First-principles data

We ran r2SCAN on HSE06 geometries on Ca on Zr's site next to Ta on Zr's site in monoclinic ZrO2 (P21/c) (charge 0, spin 1/2, about C1 symmetry) (remark: this charge is never the stable one) and found that its net spin on all the Ca atoms is 0.00 electrons, its net spin on all the O atoms is 1.04 electrons, its net spin on all the Ta atoms is 0.00 electrons and its net spin on all the Zr atoms is -0.04 electrons.
We ran PBEsol on HSE06 geometries on Ca on Hf's site next to Nb on Hf's site in monoclinic HfO2 (P21/c) (charge 0, spin 1/2, about C1 symmetry) (remark: this charge is never the stable one) and found that its net spin on all the Ca atoms is 0.00 electrons, its net spin on all the Hf atoms is -0.04 electrons, its net spin on all the Nb atoms is 0.00 electrons and its net spin on all the O atoms is 1.04 electrons.